DFT results

CH<sub>3</sub>-terminated amorphous SiO<sub>2</sub> (4.1 Si-CH<sub>3</sub> nm⁻²), surface Si atom (bonded to 3 O, and to O of the adsorbate; 2.0 Å below the adsorbate-free surface's top heavy atom) beside reacted HCOOH (turned into C2H5O2 (with CH3 from the slab, on Si)), coverage 0.69 × 10¹⁴ cm⁻² by r2SCAN+rVV10 (remark: one small patch, and a learned potential made the glass; other products may be lower) → shortest bond length Si-O 1.61 Å, longest bond length Si-O 1.64 Å, bond length Si-O (to the adsorbate) 1.63 Å
H-terminated Si(100)-(2×1) (one H per dimer atom), Si atom (in C5H13O2Si; bonded to 2 O and C, and to Si of the surface) of the adsorbed product of the step Si-H* + Si(nPr)(OMe)3 → Si-Si(nPr)(OMe)2* + MeOH, coverage 0.85 × 10¹⁴ cm⁻² by r2SCAN+rVV10 (remark: the product may have lower forms) → shortest bond length Si-O 1.64 Å, longest bond length Si-O 1.65 Å, bond length Si-C 1.86 Å, bond length Si-Si (to the surface) 2.36 Å, height above the adsorbate-free surface's top heavy atom 2.2 Å